compound  symmetry  functional  result
CaMg₃O₁₂  C2  hybrid DFT (HSE06)  crystallographic density D_x 3.131 g/cm3; mean NN distance 1.609 angstrom; lattice parameter a 12.22 angstrom; length of lattice vector b 5.355 angstrom; lattice parameter c 5.535 angstrom; lattice angle β of the conventional cell 116.7 °
Ca3Cu7Mg2  R-3m  DFT (r2SCAN)  crystallographic density D_x 4.835 g/cm3; mean NN distance 2.686 angstrom; lattice parameter a 5.379 angstrom; lattice parameter c 25.23 angstrom; average nearest-neighbor distance around Mg (CN = 6) 2.669 angstrom